Simulation summary

When CsMnOsO₆ (cesium manganese osmium oxide) (P312) is calculated with hybrid DFT (HSE06), the calculated band gap is 1.41 eV.

When Co₂Pt₂Ni₃ intermetallic (Cm) is calculated with DFT (PBEsol), the calculated band gap is 0.00 eV.

When CsRbPdGe₂ (cesium rubidium palladium germanide) (P6̄m2) is calculated with hybrid DFT (HSE06), the calculated band gap is 0.85 eV.

When Ni₆CoSi₇ (nickel cobalt silicide) (P4/mmm) ((100)-plane biaxial strain: -1%) is calculated with hybrid DFT (HSE06), the calculated band gap is 0.00 eV.

We ran DD-r²SCANH on tetragonal SiS2 (I-42d) and found that its calculated band gap is 4.96 eV.

When Ir4Rh5Ni (P4/mmm) is calculated with BEEF-vdW, the calculated band gap is 0.00 eV.

When AuClI₂Rb₄ (P1̄) is calculated with DD-r²SCANH, the calculated band gap is 5.03 eV.

When Hg₃S₂Se (P6₃mc) is calculated with rSCAN, the calculated band gap is 0.00 eV.

When HfN₈Si₅ (I4̄) ((001)-plane biaxial strain: +3%) is calculated with GLLB-SC, the calculated band gap is 5.28 eV.

When Rb₂SbScSe₄ (P2/m) is calculated with SCAN, the calculated band gap is 1.48 eV.

We ran B1WC on SnAs4Se7 (P-3m1) and found that its calculated band gap is 0.75 eV.

We ran PBE0 on Ge₂SSe₂Sn (Imm2) and found that its calculated band gap is 0.62 eV.